Computed values

1. InGaZnO4 in the amorphous phase, In atom (bonded to 6 O; 3.58 Å from the defect) at an O vacancy (charge 0; the missing O was bonded to 3 In and 1 Ga; nearest metals In at 1.7 Å, In at 2.2 Å, Ga at 2.2 Å, In at 2.3 Å and Ga at 3.5 Å): DFT-r2SCAN (remark: not checked against measurements; a learned potential made the glass; it may ionize in a larger cell; with the core hole its sign may differ) initial-state In 1s binding-energy shift (relative to its element's mean in the defect-free film) -0.04 eV, initial-state In 1s binding-energy shift (relative to the same atom without the defect) 0.14 eV
2. an O vacancy in a stack of amorphous SiO2 between Pt(111) electrodes, 10.5 Å from the electrode's outer plane at interface 2, in the amorphous SiO2, at a site bonded to 2 Si, 9.9×10¹³ per cm²: DFT-r2SCAN (remark: one site in one model; not checked against measurements) formation energy at the electrode's Fermi level (against O2 molecules) 5.80 eV, scavenging energy to move this site's O into the electrode (negative if favourable) (between the electrode's inner atoms) 6.55 eV, energy to move this site's O to the nearer interface (negative if favourable) 4.49 eV
3. monoclinic HfO2, Sn_Hf-O_i pair, charge -2, atom: O with 3 Hf at 2.06 to 2.19 Å and 5 O at 2.36 to 2.60 Å, part of the defect: HSE06 ΔSCF on r2SCAN geometries (remark: such values missed their lab check) core-level O 1s binding-energy shift (relative to the mean over O's sites in the perfect crystal) -1.50 eV
4. OSG network (SiCOH) of composition Si32C16O48H32 whose bridging units are 25% CH2, one Ne atom, most stable site in a single supercell, center 2.33 Å from the nearest unperturbed host atom, shortest guest–host distance d(Ne–H) = 2.45 Å, static: r2SCAN+rVV10 (remark: the glass is a bond-switching model) harmonic wavenumber of the guest with the glass held still (highest mode) 110 cm-1, harmonic wavenumber of the guest with the glass held still (2nd highest mode) 70 cm-1, harmonic wavenumber of the guest with the glass held still (3rd highest mode) 50 cm-1
5. C at the Σ3 (112)[1-10] symmetric tilt grain boundary in fcc Cu, interstitial, 1.6 solute atoms per nm²: r2SCAN + Landauer transport (remark: this method missed its lab check on pure metals' clean boundaries; may not be converged) specific resistance added to the clean boundary's 0.185 fΩ m², specific resistance 0.290 fΩ m², mean electron reflection probability 24.6 %, Landauer conductance per area 0.8492 ×10¹⁵ S/m²
6. Li+Sc co-substituted ZnO in the zinc blende structure (cation site fractions: Li 25%, Sc 25%), relaxed lattice parameters and positions (zero stress), one Zn24Li12Sc12O48 SQS, no configurational averaging: r2SCAN+rVV10 effective coordination number of O 3.9, mean bond length of O 1.976 Å
7. a-SiO2 with a surface OH coverage of 4.1 per nm², reaction O-H* + RuCpEt(CO)2 → O-RuEt(CO)2* + CpH (RuCpEt(CO)2 = dicarbonyl(cyclopentadienyl)(ethyl)ruthenium), 1.45 nm² surface unit cell, gas-phase pressure of 10 Pa: transition-state theory on rev-vdW-DF2//r2SCAN+rVV10 (remark: this method missed its lab check on sticking probabilities; one patch of a glass that a learned potential made; the adsorbed and transition states count from slightly different forms of the surface; the reference surface relaxed to a lower form; the slab has a lower form; with estimated vibrations) log10 of the net rate per site in s⁻¹, ignoring competing reactions (150 °C) -10.4, log10 of the net rate per site in s⁻¹, ignoring competing reactions (250 °C) -8.1, log10 of the net rate per site in s⁻¹, ignoring competing reactions (350 °C) -6.6, log10 of the net rate per site in s⁻¹, ignoring competing reactions (450 °C) -5.5
8. free-standing (100)-cut membrane of rutile-structured SnO2 (P42/mnm) comprising 6 cationic layers, 2×1 cell of area 30 Å², 2 O on each side replaced one-for-one with NH: r2SCAN+rVV10 (remark: not checked against measurements; sensitive to the arrangement of H) mean bond length in cation layer 1 (counted from the face with the higher vacuum level) 2.073 Å, mean bond length in cation layer 2 (counted from the face with the higher vacuum level) 2.072 Å, mean bond length in cation layer 3 (counted from the face with the higher vacuum level) 2.062 Å, mean bond length in cation layer 4 (counted from the face with the higher vacuum level) 2.062 Å, mean bond length in cation layer 5 (counted from the face with the higher vacuum level) 2.069 Å, mean bond length in cation layer 6 (counted from the face with the higher vacuum level) 2.069 Å
9. monoclinic (P21/c) HfO2 with Al on 3.12% of the cation sites, Sc on 3.12% of the cation sites and compensating vacancies on 1.56% of the O sites, stress-free, one quasi-random Hf30AlScO63 cell: HSE06 on r2SCAN+rVV10 geometries (remark: not checked against measurements) highest filled level relative to the polar Pca21 phase's (aligned at the anions) 0.03 eV, lowest empty level relative to the polar Pca21 phase's (aligned at the anions) 0.14 eV
10. alpha-Al2O3 [R-3c], V_Al, ground-state configuration in each charge state: HSEsol (remark: not checked against measurements) relaxation volume (charge -1, Fermi level at the valence band top) 4.3 Å³, relaxation volume (charge -1, Fermi level at the conduction band bottom) -3.7 Å³
11. ZrO2:Sc (Pca2₁, 6.25% cation-site substitution, 1.56% of O sites vacant for charge balance), (001) film, 0% biaxial strain, one Zr30Sc2O63 SQS: HSE06 on r2SCAN+rVV10 geometries (remark: not checked against measurements) computed band gap (counting any defect levels) 4.92 eV
12. amorphous Si3N4 with 4.3×10¹⁴ cm⁻² NH2 and 4.3×10¹⁴ cm⁻² NH, reaction PhCOOH → C7H5O2* + H* (by O-H scission, opening one of the surface's Si-N bonds; PhCOOH = benzoic acid), 1.16 nm² supercell: r2SCAN+rVV10 (remark: this method missed its lab check on barriers; its edge-sharing tetrahedra may be unusually reactive; one patch of a glass that a learned potential made; the saddle covers only part of the step; the slab has a lower form) activation barrier (from the adsorbed state) 0.46 eV, transition-state energy (relative to the separated reactants) -0.72 eV
13. gas-phase oxidative addition Pt(CH3)2(cod) + SiH4 → PtH(SiH3)(CH3)2(cod), cod: 1,5-cyclooctadiene: ωB97X-D3(BJ) (remark: a species has a lower, rearranged form) reaction entropy at 298 K and 1 bar -148.1 J/(mol K), zero-point contribution to the reaction enthalpy 12.8 kJ/mol
14. HfO2:(Sc,P) in the polar Pca2₁ phase, on 9.38% and 9.38% of cation sites respectively, relaxed lattice parameters and positions (zero stress), one Hf26Sc3P3O64 SQS, no configurational averaging: DFT-HSE06 (remark: not checked against measurements) mean optical permittivity 4.19
15. reaction Ru(CH2CHCHCH2)(PhEt)* → Ru(CH2CHCHCH)(PhEt)* + H* on Ru(0001) precovered with 7.5 NH per nm², 1.59 nm² cell, PhEt: ethylbenzene: harmonic transition-state theory on optB88-vdW//rev-vdW-DF2 (remark: the same calculation in rev-vdW-DF2 missed its lab check on clean surfaces' barriers; may be too fast, as any rise to the separated fragments isn't counted) log10 of the forward rate constant in s⁻¹ (200 °C) 7.8, log10 of the forward rate constant in s⁻¹ (300 °C) 8.9, log10 of the forward rate constant in s⁻¹ (400 °C) 9.6, log10 of the reaction probability per collision from the gas (300 °C, if the layer doesn't block it) -1.4
16. elementary step hfac* + CH3CH2OH* → H(hfac)* + CH3CH2O* over Ir(111), Hhfac: hexafluoroacetylacetone (enol), hfac: hexafluoroacetylacetonate: r2SCAN+rVV10//rev-vdW-DF2 (remark: not checked against measurements) reaction energy (each species adsorbed separately) 0.05 eV
17. reaction GaH3(AsH3)(g) → GaH2(AsH3)(g) + H(g): r2SCAN-D4//ωB97X-D3(BJ) (remark: not checked against measurements) bond dissociation energy at 0 K 3.31 eV
18. the reaction Mo(CH3NCH2)(N(CH3)2)* → Mo(N(CH3)2)* + CH3NCH2* on Mo/N-terminated β-Mo2N(001): rev-vdW-DF2 (remark: this method missed its lab check; the saddle has no imaginary mode on a rigid slab) activation barrier from the adsorbed reactant 1.31 eV
19. an isolated pair of neutral K and Mn atoms, lowest electronic state found, spin-unrestricted: scalar-relativistic ωB97M-V (remark: unlike r2SCAN's) net number of unpaired spins (1.2 Å apart) 2, net number of unpaired spins (1.3 Å apart) 2, net number of unpaired spins (1.4 Å apart) 2, net number of unpaired spins (2.8 Å apart) 6, net number of unpaired spins (3 Å apart) 6
20. cyclo[CH(SiI)CHCHCHCH](ads) → C5H5(ads) + SiI(ads) over Co/Si-terminated CoSi (100): r2SCAN+rVV10//rev-vdW-DF2 (remark: the same calculation in rev-vdW-DF2 missed its lab check; the slab's lower magnetic state isn't used) activation barrier from the adsorbed reactant 1.03 eV
21. layered hexagonal (held flat) Al0.83Sc0.17N with In on 8.33% of the cation sites, stress-free, one quasi-random Al36Sc8In4N48 cell: HSE06 on r2SCAN+rVV10 geometries (remark: this method missed its lab check) computed band gap (counting any defect levels) 3.52 eV
22. indium zinc oxide (amorphous, 1 In per 3 Zn), Zn atom (bonded to 5 O; 3.27 Å from the defect) at an O vacancy holding two H (charge 0; as two H on metals; the missing O was bonded to 1 In and 3 Zn; nearest metals Zn at 1.9 Å, Zn at 2.1 Å, Zn at 2.2 Å, In at 2.3 Å and Zn at 3.0 Å): DFT-r2SCAN (remark: such values missed their lab check; a learned potential made the glass) quadrupole coupling C_Q of ⁶⁷Zn 21.1 MHz, field-gradient asymmetry η 0.51
23. single gas-phase pair of neutral Cd and Re atoms, lowest-energy electronic solution found, head-on encounter, energy as E_CM: scalar-relativistic r2SCAN (remark: not checked against measurements; lacks spin-orbit coupling, which matters here) distance of closest approach (at 1 eV) 2.292 Å, distance of closest approach (at 3 eV) 2.079 Å, distance of closest approach (at 10 eV) 1.802 Å, distance of closest approach (at 30 eV) 1.528 Å, distance of closest approach (at 100 eV) 1.226 Å
24. GeSe2 glass, reaction Se-Se + HF → Se-F + H-Se of one molecule with one Se-Se bond, at one 2.31 Å bond picked as typical, with the attacked Se bonded to 1 Se and 1 Ge, and the leaving Se to 1 Se and 1 Ge at an angle of 100° to the bond: r2SCAN+rVV10 (remark: a learned potential made the glass) zero-point correction to the energy of the molecule beside the bond before it reacts (relative to the free gas and the empty glass) 0.04 eV
25. 4H-SiC [P63mc], B_C-O_C pair, 4H polytype, charge -1, C1 symmetry, atom: the defect's O, with 2 Si as neighbours: HSE06 at r2SCAN's lattice single-atom (Einstein) wavenumber (stiffest axis, with all other atoms held) 843 cm-1
26. gaseous InCl2(StBu), name: (tert-butanethiolato)dichloroindium: ωB97M-V//ωB97X-D3(BJ) change in the cation's energy on relaxing from the neutral's geometry -0.46 eV, change in the anion's energy on relaxing from the neutral's geometry -1.38 eV
27. bare (110) face of tungsten, reaction [C4H10O3P]H* + Mo(NtBu)2(NMe2)2 → [C4H10O3P]Mo(NtBu)2(NMe2)* + HNMe2 (Mo(NtBu)2(NMe2)2 = bis(tert-butylimido)bis(dimethylamido)molybdenum) at a full inhibitor layer of butylphosphonic acid (bound by BuPO3H2 → PC4H10O3* + ½ H2; 5.4 per nm²), 1.48 nm² surface unit cell, gas-phase pressure of 10 Pa: transition-state theory on rev-vdW-DF2//r2SCAN+rVV10 (remark: not checked against measurements; from a constrained structure, not a true saddle; the final products' energy is unknown; with estimated vibrations) log10 of the net rate per site in s⁻¹, ignoring competing reactions (150 °C) -67.3, log10 of the net rate per site in s⁻¹, ignoring competing reactions (250 °C) -55.7, log10 of the net rate per site in s⁻¹, ignoring competing reactions (350 °C) -47.8
28. gaseous Mo(NtBu)(OH), name: (tert-butylimido)(hydroxo)molybdenum: ωB97M-V//ωB97X-D3(BJ) ground-state spin multiplicity 4
29. indium gallium oxide (amorphous, 1 In per 2 Ga), In atom (neighbours O at 2.07, 2.15, 2.19, 2.20, 2.32 and 2.45 Å; nearest metal Ga at 3.00 Å; 4.17 Å from the defect) at an O vacancy (charge +1; the missing O was bonded to 1 In and 3 Ga; nearest metals Ga at 2.1 Å, In at 2.1 Å, Ga at 2.2 Å, Ga at 2.4 Å and Ga at 3.2 Å): HSE06 on r2SCAN geometries (remark: not checked against measurements; a learned potential made the glass; it may ionize in a larger cell; this method's Ga and In couplings were 30 to 70% too small in two measured radicals; the isotropic part lacks core polarization; this form is never the stable one in HSE06) isotropic ¹¹⁵In hyperfine coupling 76.5 MHz, principal ¹¹⁵In hyperfine value (smallest in size) 74.8 MHz, principal ¹¹⁵In hyperfine value (middle in size) 75.0 MHz, principal ¹¹⁵In hyperfine value (largest in size) 79.7 MHz
30. gas-phase dissociative electron attachment e⁻ + SiMe3(OtBu) → SiMe2(OtBu) + CH3⁻: ωB97M-V//ωB97X-D3(BJ) (remark: not checked against measurements) thermochemical threshold energy at 0 K 3.99 eV
31. indium zinc oxide (amorphous, 5 In per 1 Zn), H atom (of a hydroxyl; nearest O at 0.991 and 1.77 Å; its O has In at 2.19 Å (which has 6 O), Zn at 2.24 Å (4 O), In at 2.27 Å (6 O)) at interstitial H (charge -1; as a hydroxyl; nearest metals Zn at 2.1 Å, In at 2.5 Å, In at 2.5 Å, In at 2.6 Å and In at 3.2 Å): HSE06 on r2SCAN geometries (remark: such values missed their lab check, which had only other elements; a learned potential made the glass; it may ionize in a larger cell; metals trap two of the electrons, and in HSE06 such forms are almost never as stable as charge +1) quadrupole coupling C_Q of ²H 0.219 MHz, field-gradient asymmetry η 0.05
32. the gas-phase reaction [Ag(NMe2)]2 → 2 Ag(NMe2): CCSD(T)//PBE0-D3(BJ) (remark: not checked against measurements) dissociation enthalpy at 298 K 199.2 kJ/mol